Calculated properties

| Crystal | Space group | Case | Theory | Remark | Result |
|---|---|---|---|---|---|
| tau-manganese aluminum | P4/mmm | substitutional cobalt impurity at the manganese site, 1 in every 16 substituted | r²SCAN+rVV10 | doubtful | electronic DOS in a window of about ±0.4 eV centered on the Fermi energy 0.526 states/eV per atom; spin polarisation near the Fermi level -40.10 %; net spin magnetisation per cell 39.52 μ_B; largest atomic spin magnetic moment 2.935 μ_B |
| intermetallic YScAgCu | P4mm | - | DFT (PBEsol) | - | electronic DOS in a window of about ±0.4 eV centered on the Fermi energy 0.842 states/eV per atom |
| ruthenium tin selenide RuSnSe | P2<sub>1</sub>/c | - | hybrid DFT (HSE06) | - | electronic DOS in a window of about ±0.4 eV centered on the Fermi energy 0.561 states/eV per atom |
| VW2CN2 | P-6m2 | - | BLYP | - | electronic DOS in a window of about ±0.4 eV centered on the Fermi energy 0.367 states/eV per atom |
| La<sub>4</sub>GeAs<sub>2</sub> | I-42d | - | hybrid DFT (HSE06) | - | electronic DOS in a window of about ±0.4 eV centered on the Fermi energy 0.721 states/eV per atom |
| intermetallic Ca<sub>2</sub>AuCu | P4/mmm | - | DFT (PBEsol) | - | electronic DOS in a window of about ±0.4 eV centered on the Fermi energy 0.632 states/eV per atom |
| intermetallic Ca<sub>2</sub>IrPd<sub>3</sub>Ga<sub>4</sub> | P-4m2 | neutral iridium self-interstitial, supercell size: 30 atoms | hybrid DFT (HSE06) | - | electronic DOS in a window of about ±0.4 eV centered on the Fermi energy 0.317 states/eV per atom |
| hafnium tungsten titanium carbide HfWTi<sub>2</sub>C<sub>4</sub> | R-3m | substitutional nitrogen impurity at the carbon site (next to 3 Hf and 3 Ti), 1 in every 16 substituted | DFT (PBEsol) | doubtful: the cells may differ in a second way, such as a distortion that only some of them made, so their differences needn't come from the stated change | electronic DOS in a window of about ±0.4 eV centered on the Fermi energy 0.274 states/eV per atom |
| Ta2W2S3Se5 | P3m1 | - | optB88-vdW | - | electronic DOS in a window of about ±0.4 eV centered on the Fermi energy 0.347 states/eV per atom |
| intermetallic TiWCo<sub>3</sub>Al<sub>3</sub> | P-4m2 | neutral tungsten-on-cobalt antisite defect (next to 4 Al, 4 Co and 4 W), supercell size: 32 atoms | hybrid DFT (HSE06) | - | electronic DOS in a window of about ±0.4 eV centered on the Fermi energy 0.262 states/eV per atom; spin polarisation near the Fermi level -9.53 %; net spin magnetisation per cell 24.73 μ_B; largest atomic spin magnetic moment 2.097 μ_B |
| BaZn2Al | R-3m | neutral Al vacancy, 32-atom cell | N12 | - | electronic DOS in a window of about ±0.4 eV centered on the Fermi energy 0.634 states/eV per atom |
| intermetallic Fe<sub>2</sub>Co<sub>3</sub>Pd<sub>3</sub> | P-4m2 | neutral vacant palladium site (next to 4 Co, 4 Fe and 4 Pd), supercell size: 32 atoms | DFT (PBEsol) | - | electronic DOS in a window of about ±0.4 eV centered on the Fermi energy 0.892 states/eV per atom; spin polarisation near the Fermi level -58.04 %; net spin magnetisation per cell 46.84 μ_B; largest atomic spin magnetic moment 3.064 μ_B |